N on O's site near the interface of Al2O3 on GaN(0001) (1.1 Å into the amorphous Al2O3 from interface 1, the Ga face, (0001), of GaN against Al2O3, at a site bonded to 2 Al + 1 Ga) was studied in DFT-r2SCAN (remark: one site in one model; one charge is only metastable; the glass itself may hold the carrier; includes a wider rearrangement of the stack; its depth differs with its charge; the same calculation in HSE06 missed its lab check), where its transition level above valence band of GaN (+2/0) equals -0.49 eV. an O vacancy with added H near the interface of SiO2 on GaN(1-100) (0.7 Å into the amorphous SiO2 from interface 1) was studied in DFT-r2SCAN (remark: one site in one model; a metastable level in HSE06; the passivant doesn't stay bonded at the defect; its depth differs with its charge; the same calculation in HSE06 missed its lab check), where its transition level above valence band of GaN (+3/+2) equals 0.44 eV.